DFT results

[ZrF(OH)₄(H₂O)]⁻ dissolved in water (distorted coordination octahedron, total spin 0) was studied in ωB97M-V/SMD//B3LYP-D4 with no outer waters, where its Zr–F Wiberg bond index equals 0.56, its Zr–OH Wiberg bond index (min) equals 0.67, its WBI_max(Zr–OH) equals 0.77 and its Wiberg bond index for Zr–O(aqua) equals 0.24.